r2SCAN gives yttrium interstitial in methylated silica glass (SiCOH) with two methyls per three silicon atoms (net charge 0, mean of per-cell minimum-energy sites) (remark: the glass is a bond-switching model) a Bader charge on the Y atom of 2.12 e and a total spin moment M_tot of 1 Bohr magnetons.
r2SCAN+rVV10 predicts that a slab of Pca2_1 Hf0.5Zr0.5O2(111) in contact on both sides with the (111) surface of short-circuited platinum electrodes (6 cation planes thick, ordered alloy, fcc Pt strained to fit the film, abrupt single-domain model, polarization counted from cubic fluorite, at the interface that the polarization points toward) (remark: not checked against measurements; an electrode reconstructed) has a density of atomic contacts across the interface between film-side Zr and electrode-side Pt of 13.3 per nm², a min. contact length (film Zr to electrode Pt) of 2.89 Å and an average Zr–Pt contact length (Zr in the film, Pt in the electrode) of 3.25 Å.
one-shot HSE06 on r2SCAN+rVV10 orbitals and geometries gives a free-standing (001) film of 2 cation layers cut from polar orthorhombic (Pca21) ZrO2 (polar axis c, bare, faces named by its polarization as cut) (remark: not checked against measurements) an E_rel of the parent crystal (reference: bulk monoclinic P21/c) of 62.4 meV per cation.
ωB97M-V//ωB97X-D3(BJ) gives the gas-phase ion-pair formation e⁻ + YMe2(OH) → YMe(OH)⁺ + CH3⁻ + e⁻ (remark: not checked against measurements) a thermochemical threshold at 0 K of 8.43 eV.